## vanadium disilicide in P6₂22, Nᵢ, 1 bar N₂ atmosphere, in the absence of compound formation
PBEsol on rescaled r²SCAN geometries results
remark: not checked against measurements
common logarithm of the equilibrium N-to-host atom ratio in solid solution at 100 °C: -26.6
common logarithm of the equilibrium N-to-host atom ratio in solid solution at 400 °C: -16.9
common logarithm of the equilibrium N-to-host atom ratio in solid solution at 800 °C: -12.3

## MoP in P-6m2, interstitial N, under 1 bar each of NH3 and H2, if no compound forms
DFT (r2SCAN) results
remark: not checked against measurements
common logarithm of the equilibrium N-to-host atom ratio in solid solution at 100 °C: -41.9
common logarithm of the equilibrium N-to-host atom ratio in solid solution at 400 °C: -22.8
common logarithm of the equilibrium N-to-host atom ratio in solid solution at 800 °C: -13.8